Simulation summary

Q: What does DFT-HSE06 give for V_Ga near the Al2SiO5/GaN(0001) interface (1.5 Å into the GaN from interface 2, the N face, (000-1), of GaN against Al2SiO5, at a site bonded to 4 N) (remark: one site in one model; the defect moves or rebonds away from this site; includes a wider rearrangement of the stack; not converged with the cell's size; this method missed its lab check; includes rebonding)?
A: The ε_vert(+4→+3) − E_VBM(GaN) is 1.43 eV, the E_rel (q: +4 → +3, after the vertical transition) is 0.88 eV, the ε_vert(+3→+4) − E_VBM(GaN) is -0.46 eV, the E_rel (q: +3 → +4, after the vertical transition) is 1.01 eV and the total mass-weighted displacement, +4/+3 is 9.9 amu^½ Å.